First-principles data

A substitutional Sc atom (Sc_Ti) in α-Ti (substitution level 1/36) was studied in PBE+rVV10L, where its N(E) within ~0.4 eV of EF equals 1.258 states/eV per atom. Within DFT-PBEsol, a neutral Hf antisite on the Re site (Hf_Re) in trigonal HfReSi in P31m, #157 (27-atom simulation cell) is found to have a N(E) within ~0.4 eV of EF of 0.370 states/eV per atom. Within MS2, hexagonal Ti₂GaAs₃ in P-6m2, #187 is found to have a N(E) within ~0.4 eV of EF of 0.541 states/eV per atom. Within MS2, an O atom occupying a N lattice site (O_N) (site 1 of 2) in trigonal B₃N₂P in P3m1, #156 (doped with 25% oxygen) is found to have a N(E) within ~0.4 eV of EF of 0.059 states/eV per atom. monoclinic Pd₂Ni₂SiGe₃ in Pm, #6 was studied in optB88-vdW, where its N(E) within ~0.4 eV of EF equals 0.339 states/eV per atom. Within DFT-PBEsol, N substituting for C (site 1 of 2) in Hf2TiC3 in Immm (6.67% N) is found to have a N(E) within ~0.4 eV of EF of 0.161 states/eV per atom. A neutral Te self-interstitial (Teᵢ) in trigonal HfTe₂ in P-3m1, #164 (27-atom simulation cell) was studied in r²SCAN+rVV10, where its N(E) within ~0.4 eV of EF equals 0.314 states/eV per atom. The neutral Sb vacancy (V_Sb) (site 2 of 2) in trigonal Ga₃AlAs₂Sb₂ in P3m1, #156 (32-atom simulation cell) was studied in DFT (LDA), where its N(E) within ~0.4 eV of EF equals 0.110 states/eV per atom. Within DFT (r2SCAN), tetragonal PtTl₂ in I4/mcm, #140 is found to have a N(E) within ~0.4 eV of EF of 0.400 states/eV per atom. Within PBE+D3(BJ), Ga3AlN3As in P3m1 is found to have a N(E) within ~0.4 eV of EF of 0.140 states/eV per atom. monoclinic Hf₃Zr₂N₅ in C2/m, #12 was studied in PW91, where its N(E) within ~0.4 eV of EF equals 0.310 states/eV per atom. Within DFT (LDA), hexagonal Li₆PtPb₂ in P-62m, #189 (remark: doubtful) is found to have a N(E) within ~0.4 eV of EF of 0.249 states/eV per atom. Within DFT-PBE, the neutral Pt vacancy (V_Pt) in tetragonal Cu₆PtGa in P4/mmm, #123 (32-atom simulation cell) is found to have a N(E) within ~0.4 eV of EF of 0.340 states/eV per atom. Within DFT-PBEsol, a neutral Pt vacancy in PtInAl in F-43m (24-atom cell) (remark: doubtful) is found to have a N(E) within ~0.4 eV of EF of 0.431 states/eV per atom. Within DFT-PBE, monoclinic Mo₄SOSe₃Te₃ in Pm, #6 is found to have a N(E) within ~0.4 eV of EF of 0.323 states/eV per atom. Within rSCAN, monoclinic WMoP₂As₂ in Cm, #8 is found to have a N(E) within ~0.4 eV of EF of 0.206 states/eV per atom.